First-principles data

Calculations on a neutral Al self-interstitial in ordered In₀.₈₇₅Al₀.₁₂₅Sb (No. 38) (32-atom simulation cell, with respect to the elemental phases) with r²SCAN+D3(BJ) (remark: doubtful) yield a defect formation energy of 2.39 eV. Calculations on the (112̄0) face of AlGaSc₄N₂ (No. 187) (t_film = 4.8 Å) with PBEsol yield a surface energy of 1.71 J/m². With SevenNet-0 (machine-learned potential), we obtain for substitutional Pt on the Ge site in stannite-type ZnCu₂GeS₄ (1-in-4 replacement) a substitution energy of 0.60 eV. With optB88-vdW, we obtain for a neutral Ir vacancy (site 1 of 2) in Al₁₆Ir₇Ti₆ (No. 225) (29-atom simulation cell, with respect to the elemental phases) (remark: doubtful: it includes the strain energy of another functional's geometry) a defect formation energy of 2.93 eV. Calculations on Sc₆O₄N (No. 5) with SevenNet-l3i5 (machine-learned potential) yield a shear modulus (Hill average) of 72.68 GPa, a Young's modulus (Hill average) of 188.8 GPa, a highest zone-centre vibration of the computed cell of 522.9 cm⁻¹, an energy of mixing from Sc6N5 and Sc6O5 in the C2/m structure of -31.94 meV/atom, a Poisson's ratio (Hill average) of 0.299 and a longitudinal speed of sound in a polycrystal of 7.756 km/s. Calculations on substitutional Hf on the Ca site (9-fold site) in Ga₃Ni₂Ca₃ (No. 11) (1-in-12 replacement) with PET-OMat-S (machine-learned potential) yield a substitution energy of 0.27 eV. With HSE06, we obtain for substitutional Be on the Ga site (next to 1 As, 2 P and 1 Sb) in Ga₃PAsSb (No. 31) (1-in-12 replacement) a calculated widest gap near the Fermi level of 0.645 eV and a calculated gap between filled and empty levels of 0.000 eV. Calculations on the (010) face of NiPt₂Y₃ (No. 11) (t_film = 8.7 Å) with HSE06 (remark: doubtful: it includes the strain energy of another functional's geometry) yield a surface energy of 1.34 J/m². Calculations on the (101̄1) face of RuKO₃ (No. 166) (t_film = 8.9 Å) with HSE06 (remark: doubtful) yield a calculated smallest direct gap of 0.868 eV. With optB86b-vdW, we obtain for the (010) face of GaRu₂V₂ (No. 63) (t_film = 10.6 Å) a density of states within about 0.2 eV of the Fermi level of 1.072 states/eV per atom. With HSE06, we obtain for the (101) surface of Fe8N (I4/mmm) (8.3 Å film) a calculated band gap of 0.00 eV. Calculations on Ca substituting for Ti in B11 TiAu (P4/nmm) (1 in 16) with PBEsol yield a density of states within about 0.4 eV of the Fermi level of 0.700 states/eV per atom.